Within DFT (PBEsol), GaAlAsP in Pmm2 is found to have a lowest optical phonon at the zone centre (negative if imaginary) of 94.00 cm⁻¹, a mean electronic relative permittivity of 10.39 and a long-wavelength refractive index (mean over directions) of 3.224.

Within DFT (PBE), a nanosheet of Ga$_4$SeS$_5$ is found to have a calculated smallest direct gap of 2.140 eV.